According to MACE-MPA-0+D3(BJ) (machine-learned potential), Sb<sub>2</sub>WO<sub>6</sub> (Aea2) (-3% isotropic strain within the (001) plane) (remark: doubtful: it relaxed to a cell whose proportions differ from the given one's by over 8%) has a strain energy of 14.74 meV atom⁻¹ and a mean in-plane stress σ<sub>∥</sub> (positive = tensile) of -5.807 GPa.
At the CHGNet 0.3.0+D3(BJ) (machine-learned potential) level, Pb3Zr2TiO9 (Cm) (+0.75% uniaxial strain along [001]) shows a strain energy of 0.253 meV atom⁻¹ and a uniaxial stress (tension positive) of 0.771 GPa.
At the MACE-MPA-0 (machine-learned potential) level, In2Ge2O7 (Fd-3m) (-1% biaxial strain in the (110) plane) shows a strain energy of 2.065 meV atom⁻¹ and a mean in-plane stress σ<sub>∥</sub> (positive = tensile) of -3.083 GPa.
At the MACE-MPA-0 (machine-learned potential) level, Mg3Cd5 (P3m1) (+3% uniaxial strain along [1-100]) shows a strain energy of 1.374 meV atom⁻¹ and a uniaxial stress (tension positive) of 0.667 GPa.